Calculations on Al4 As3 Ga1 N2 in R3m, #160 with r2SCAN yield a heat of formation of -0.46 eV atom⁻¹.

Calculations on Fe4 Hf5 Ni2 Ti1 in I4/mmm, #139 with PET-OMat-S (machine-learned potential) yield a volume of 15.2 Å3/atom.